DFT results

According to DFT (r2SCAN), substitutional B on the Si site (site 4 of 6) in Si6Ge5Sn in No. 6 (sublattice concentration 1/24) has a lattice constant a of 6.852 Å, a lattice constant b of 3.945 Å, a lattice constant c of 9.702 Å, a mean distance from the doped site to its 4 nearest neighbours of 2.102 Å and a change in volume per atom of -1.928 %.
According to rVV10, a 2D sheet of CrCu2Se4 in No. 121 (3 layers thick) has an ionization potential of 5.04 eV.
At the MACE-MPA-0 (machine-learned potential) level, the yttrium tantalate (110) surface in No. 109 (4.9 Å slab) shows a surface energy of 0.64 J/m².
According to vdW-DF-C09, Al6CoSi2 in No. 189 (remark: doubtful: it includes the strain energy of another functional's geometry) has an energy of formation of -0.18 eV per atom.
At the hybrid DFT (HSE06) level, substitutional Sn on the Pb site in Hf2PbBaO6 in No. 38 (sublattice concentration 1/4) shows a lattice constant a of 8.302 Å, a lattice constant b of 5.896 Å, a lattice constant c of 5.920 Å, a mean distance from the doped site to its nearest neighbour of 2.262 Å and a change in volume per atom of 0.164 %.
According to DFT (LDA), the InCuPdTi (110) surface in No. 216 (4.4 Å slab) has a density of states within about 0.2 eV of the Fermi level of 0.925 states/eV per atom.
According to HISS, neutral C in an interstitial position in Al8CoSc2 in No. 123 (33-atom supercell) has a density of states within about 0.4 eV of the Fermi level of 0.227 states/eV per atom.
According to DFT (PBEsol), the (110) surface of V2FeGa in Ama2 (7.5 Å film) has a density of states within about 0.2 eV of the Fermi level of 0.933 states/eV per atom.
At the DFT (r2SCAN) level, substitutional Pd on the W site in hP12-tungsten diboride in No. 194 (doped with 6.25% palladium) shows a lattice constant a of 3.014 Å, a lattice constant c of 14.00 Å, a mean distance from the doped site to its 10 nearest neighbours of 2.424 Å and a change in volume per atom of 0.511 %.
At the DFT (r2SCAN) level, the Co5Fe (010) surface in No. 65 (21.0 Å slab) shows a net moment of 2.00 μB per atom.
According to hybrid DFT (HSE06), the LaSrO4 (010) surface in No. 8 (8.1 Å slab) (remark: doubtful: it includes the strain energy of another functional's geometry) has a surface energy of 0.65 J/m².
At the PET-OMat-S (machine-learned potential) level, Au substituting for Pt in Mg2PtPd in Cmmm (1 in 8) shows a substitution energy of 0.66 eV.